Computed values

compound & symmetry & functional & remark & result \\
\hline
Ca2YAgS4 & No. 10 & DFT-r2SCAN & - & splitting of the top two valence bands 0.18 eV \\
EuAt2·2H2O & C2/c & DFT-r2SCAN & - & average Bader volume of Eu 21.8 Å³; average Bader volume of O 16.4 Å³; average Bader volume of H 2.5 Å³; average Bader volume of At 49.9 Å³ \\
BaCaBe2(BO3)2F2 & P-3c1 & DFT-r2SCAN & - & splitting of the top two valence bands 0.00 eV \\
Sc5ZrAl6 & Immm & DFT-r2SCAN & - & V/N 19.1 Å^3/atom \\
YTeSe & Immm & r2SCAN+rVV10 & - & EFG tensor eigenvalue Vzz for Y -1.36 ×10²¹ V/m²; η of the EFG at Y 0.26; EFG tensor eigenvalue Vzz for Te 65.7 ×10²¹ V/m²; η of the EFG at Te 0.24; EFG tensor eigenvalue Vzz for Se -4.03 ×10²¹ V/m²; η of the EFG at Se 0.70 \\
Ti10CSb6 & No. 162 & DFT-r2SCAN & - & Ti–C nearest-neighbor distance 2.18 Å; Ti–Ti nearest-neighbor distance 2.71 Å; Ti–Sb nearest-neighbor distance 2.75 Å \\
Li2NpTe3 & No. 12 & r2SCAN+rVV10 & - & electron effective mass me* at 17° from the (001) normal 4.7 m₀; effective mass of electrons at an angle of 17° to the crystallographic a axis 5.9 m₀; electron effective mass along [010] 9.1 m₀ \\
BaMgAg2Au & No. 44 & DFT-r2SCAN & metallic, and in good metals electrons carry most of the heat & carrier thermal conductivity LσT at 300 K calculated with PBEsol 40 W/m-K; K/μ 3.47; longitudinal sound velocity 3.03 km s⁻¹; transverse acoustic velocity 1.38 km s⁻¹; average sound speed v_avg 1.56 km s⁻¹; ΘD 159 K; lower limit of lattice thermal conductivity 0.38 W/m-K \\
CsBiMnCl6 & No. 149 & r2SCAN+U+rVV10 & - & me* (∥ ab) 1.4 m₀; effective electron mass in the c direction 4.0 m₀ \\
Y2Se2S & No. 71 & r2SCAN+rVV10 shifted to the HSE06 gap & - & refractive index along the a axis at 589 nm 2.77; nb(589 nm) 2.72; nc(589 nm) 2.65 \\
CaCoRuP2 & No. 119 & DFT-r2SCAN & - & average Bader volume of Ca 13.3 Å³; average Bader volume of Co 11.9 Å³; average Bader volume of Ru 16.5 Å³; average Bader volume of P 19.1 Å³ \\
MnGaIBr4 & P-1 & r2SCAN+U+rVV10 & - & magnetization M 0.00 μB per atom \\